Task: estimate the r²SCAN result for Ga5NiSc in P4/mmm, tetragonal.
Answer: density of states within about 0.2 eV of the Fermi level 0.334 states/eV per atom

Q: What does r²SCAN+rVV10 give for PtSn3S6Se2 in P3m1, trigonal (-2.4% uniaxial strain along [11-20])?
A: The calculated band gap is 0.49 eV.

Q: What does GGA-PBEsol give for CoHfGe2 in P4/nmm, tetragonal (+4.5% biaxial strain in the (110) plane)?
A: The volume is 16.4 Å³/atom.

Q: What does GGA-PBEsol give for Lu2SiSe in R-3m, rhombohedral?
A: The volume is 22.1 Å³/atom.

Task: estimate the HSE result for V3Cr in P4/mmm.
Answer: density of states within about 0.2 eV of the Fermi level 1.018 states/eV per atom and mean Fermi velocity 4.494 10⁵ m/s

Q: What does HSE give for CaZn in Pm-3m?
A: The calculated band gap is 0.00 eV.

Q: What does GGA-PBEsol give for CdZn5Se6 in P3m1?
A: The energy of formation is -0.64 eV/atom.

Task: estimate the GGA-PBEsol result for hexagonal MoP (+0.75% shear strain between [11-20] and [1-100]).
Answer: density of states within about 0.2 eV of the Fermi level 0.388 states/eV per atom, mean Fermi velocity 6.249 10⁵ m/s, Drude plasma energy (mean over directions) 5.550 eV, resistivity times mean free path, ρλ (mean over directions) 11.00 10⁻¹⁶ Ω m², energy relative to the unstrained cell 0.292 meV/atom and shear stress 0.871 GPa